Calculated properties

Q: What does PBEsol give for intermetallic Ta2Nb2Pt (space group Cm) (+3.6% uniaxial strain along [010])?
A: The average DOS within approximately ±0.2 eV of the Fermi level is 0.802 states/eV per atom, the total energy per atom referenced to zero strain is 11.24 meV/atom and the σ (uniaxial, tension positive) is 5.516 GPa.

Task: estimate the PBEsol+SOC result for BaZn3In (space group I4mm).
Answer: average DOS within approximately ±0.2 eV of the Fermi level 0.616 states/eV per atom

Task: estimate the HSE06 result for intermetallic Pd2CuAl3 (space group P-3m1).
Answer: average DOS within approximately ±0.2 eV of the Fermi level 0.169 states/eV per atom

Q: What does HSE06 give for intermetallic Ti3NbZn2 (space group P4/mmm)?
A: The average DOS within approximately ±0.2 eV of the Fermi level is 0.856 states/eV per atom.

Task: estimate the LAK result for YRh2NiB (space group P4/mmm) (+2% uniaxial strain along [100], other dimensions held).
Answer: average DOS within approximately ±0.2 eV of the Fermi level 0.063 states/eV per atom

Task: estimate the vdW-DF-C09 result for Mg3ScS4 (space group Cmmm).
Answer: average DOS within approximately ±0.2 eV of the Fermi level 0.346 states/eV per atom

Task: estimate the HSE06 result for intermetallic HfTiLi (space group P4/nmm).
Answer: average DOS within approximately ±0.2 eV of the Fermi level 0.445 states/eV per atom, isotropic shear modulus μ (Hill approximation) 29.39 GPa, E_Hill 72.05 GPa, elastic stiffness coefficient c11 119.8 GPa, elastic stiffness coefficient c12 54.28 GPa and elastic stiffness coefficient c13 20.17 GPa

Task: estimate the sX-LDA result for intermetallic PdCuSc2 (space group Fm-3m) (on the lattice of PdCuAl2).
Answer: average DOS within approximately ±0.2 eV of the Fermi level 0.518 states/eV per atom and avg. Fermi velocity v_F 5.991 10⁵ m/s

Q: What does vdW-DF-cx give for intermetallic Mn2FeZn (space group P4/mmm)?
A: The average DOS within approximately ±0.2 eV of the Fermi level is 0.817 states/eV per atom, the avg. Fermi velocity v_F is 2.551 10⁵ m/s, the spin polarization near the Fermi level is 31.08 % and the maximum atom-resolved spin moment is 2.227 μ_B.

Task: estimate the rev-vdW-DF2 result for intermetallic Pt3Cd (space group Cmmm).
Answer: average DOS within approximately ±0.2 eV of the Fermi level 0.794 states/eV per atom and avg. Fermi velocity v_F 4.724 10⁵ m/s

Task: estimate the optB88-vdW result for intermetallic Nb2TiMo (space group Cmm2) (on the lattice of Nb2WMo).
Answer: average DOS within approximately ±0.2 eV of the Fermi level 1.350 states/eV per atom and avg. Fermi velocity v_F 3.349 10⁵ m/s

Q: What does rev-vdW-DF2 give for Hf2Ge (hafnium germanide) (space group I4/mcm) (+3% uniaxial strain along [100]) (remark: doubtful)?
A: The average DOS within approximately ±0.2 eV of the Fermi level is 0.375 states/eV per atom.

Task: estimate the r²SCAN result for Pt6Zn2N (platinum zinc nitride) (space group P4/mmm).
Answer: average DOS within approximately ±0.2 eV of the Fermi level 0.484 states/eV per atom

Q: What does r2SCAN+rVV10 give for intermetallic BaIr2Ru (space group R3m)?
A: The average DOS within approximately ±0.2 eV of the Fermi level is 1.174 states/eV per atom and the avg. Fermi velocity v_F is 2.678 10⁵ m/s.

Task: estimate the PBEsol result for intermetallic MoRuHg (space group I4mm) (on the lattice of MoRuAu).
Answer: average DOS within approximately ±0.2 eV of the Fermi level 0.626 states/eV per atom and avg. Fermi velocity v_F 3.238 10⁵ m/s

Q: What does N12 give for intermetallic MoCu (space group Pmma)?
A: The average DOS within approximately ±0.2 eV of the Fermi level is 0.751 states/eV per atom and the avg. Fermi velocity v_F is 3.796 10⁵ m/s.

Q: What does OFR2 give for intermetallic ZnInAl3 (space group Cm)?
A: The average DOS within approximately ±0.2 eV of the Fermi level is 0.411 states/eV per atom.

Q: What does PBEsol+SOC give for intermetallic LuMo5 (space group P4/mmm) (+1% uniaxial strain along [100])?
A: The average DOS within approximately ±0.2 eV of the Fermi level is 0.773 states/eV per atom.

Task: estimate the vdW-DF3-opt2 result for intermetallic YRhAl5 (space group P4/mmm).
Answer: average DOS within approximately ±0.2 eV of the Fermi level 0.263 states/eV per atom

Q: What does LDA give for Ca2YS3 (space group P-3m1) (-1.5% uniaxial strain along [0001])?
A: The average DOS within approximately ±0.2 eV of the Fermi level is 0.210 states/eV per atom, the total energy per atom referenced to zero strain is 1.465 meV/atom and the σ (uniaxial, tension positive) is -1.474 GPa.

Task: estimate the WC result for intermetallic PdIn (space group Pm-3m).
Answer: average DOS within approximately ±0.2 eV of the Fermi level 0.365 states/eV per atom and avg. Fermi velocity v_F 9.632 10⁵ m/s

Task: estimate the HSE06 result for intermetallic AlAu3 (space group Pm-3m).
Answer: average DOS within approximately ±0.2 eV of the Fermi level 0.264 states/eV per atom and avg. Fermi velocity v_F 12.79 10⁵ m/s

Task: estimate the LDA result for MnInNO (space group Pmc21) (on the lattice of MgInNO).
Answer: average DOS within approximately ±0.2 eV of the Fermi level 0.180 states/eV per atom, spin polarization near the Fermi level 55.17 % and maximum atom-resolved spin moment 4.147 μ_B

Task: estimate the r²SCAN result for TaAuCuZn (space group F-43m) (on the lattice of HfAuCuZn).
Answer: average DOS within approximately ±0.2 eV of the Fermi level 0.434 states/eV per atom, avg. Fermi velocity v_F 4.764 10⁵ m/s, intraband plasma frequency ω_p (isotropic average) 4.553 eV and orientation-averaged ρλ product 13.11 10⁻¹⁶ Ω m²

Q: What does HSE06 give for Ag2CuGeS4 (space group I-4) (on the lattice of Ag2CuSiS4)?
A: The average DOS within approximately ±0.2 eV of the Fermi level is 0.619 states/eV per atom.

Task: estimate the LDA result for intermetallic CoSn2 (space group I4/mcm) (+1.5% uniaxial strain along [110]).
Answer: average DOS within approximately ±0.2 eV of the Fermi level 0.509 states/eV per atom, total energy per atom referenced to zero strain 2.231 meV/atom and σ (uniaxial, tension positive) 2.774 GPa

Q: What does HSEsol give for intermetallic AuAg4In3 (space group P-6m2) (remark: doubtful)?
A: The average DOS within approximately ±0.2 eV of the Fermi level is 0.340 states/eV per atom.

Q: What does MS0 give for WPtS3Se (space group P3m1)?
A: The average DOS within approximately ±0.2 eV of the Fermi level is 0.147 states/eV per atom.

Q: What does HSE06 give for intermetallic Ba2PdCu (space group R3m)?
A: The average DOS within approximately ±0.2 eV of the Fermi level is 0.732 states/eV per atom and the avg. Fermi velocity v_F is 4.269 10⁵ m/s.

Q: What does PBEsol give for Ti6SiSn2 (space group P-62m)?
A: The average DOS within approximately ±0.2 eV of the Fermi level is 0.540 states/eV per atom, the isotropic shear modulus μ (Hill approximation) is 62.52 GPa, the E_Hill is 160.7 GPa, the elastic stiffness coefficient c11 is 214.2 GPa, the elastic stiffness coefficient c12 is 87.38 GPa and the elastic stiffness coefficient c13 is 92.84 GPa.

Q: What does PBEsol give for intermetallic CaMg2Hg2 (space group I4/mmm) (on the lattice of CaMg2Au2)?
A: The average DOS within approximately ±0.2 eV of the Fermi level is 0.485 states/eV per atom.

Task: estimate the vdW-DF-cx result for intermetallic PdAu2Zn2 (space group R-3m).
Answer: average DOS within approximately ±0.2 eV of the Fermi level 0.222 states/eV per atom